First-principles data

| formula | space group | theory | result |
|---|---|---|---|
| tetragonal Ca2RuRhGe2 | P-4m2 | r²SCAN | Vzz at the Ca nucleus -0.96 ×10²¹ V/m²; EFG asymmetry parameter η at the Ca site 0.22; Ca quadrupolar coupling magnitude 0.945 MHz; highest NQR transition frequency for Ca 0.202 MHz; Vzz at the Ru nucleus 3.33 ×10²¹ V/m²; EFG asymmetry parameter η at the Ru site 0.00 |
| rhombohedral Ni2Fe3Ti(PO4)6 | R3 | r2SCAN+U | bulk modulus B 131 GPa |
| tetragonal Ba2Pt | P42/mnm | r²SCAN | ε2^inter(3 eV) 3.9; ε2^inter(5 eV) 4.2 |
| monoclinic TlMgMnBr5 | C2/c | r2SCAN+U+rVV10 | me* at 7° from [101] 0.90 m_e; me* at 11° from [10−1] 1.0 m_e; conduction-band effective mass along b 3.6 m_e |
| monoclinic C12H18N2O4 | P21 | r2SCAN+rVV10 shifted to the HSE06 gap | optical absorption edge at 1 μm⁻¹ (direct transitions only) 5.52 eV; computed blueshift of the absorption onset from the bandgap 0.05 eV; optical absorption edge at 10 μm⁻¹ (direct transitions only) 5.52 eV; coefficient of direct absorption for 589 nm light 0.00 per μm; theoretical maximum power conversion efficiency of a 0.5 μm thick solar cell from direct absorption 0.0 % |
| monoclinic Cu5Ge2Se7 | C2 | r²SCAN | elastic stiffness C11 109 GPa; elastic stiffness C12 57.6 GPa; elastic stiffness C13 45.2 GPa; elastic stiffness C22 94.0 GPa; elastic stiffness C23 60.4 GPa; elastic stiffness C33 103 GPa |
| tetragonal La2Pt4Ge3Si | P-4m2 | r²SCAN | minimum Pt–Ge interatomic distance 2.48 Å; minimum Pt–Si interatomic distance 2.48 Å; minimum La–Ge interatomic distance 3.27 Å |
| Zr9In2Sn | P4/mmm | r²SCAN | small-sphere absorption in water over the 400–700 nm range 16 μm²/μm³; small-sphere absorption in water over the 700–1350 nm range 4.6 μm²/μm³ |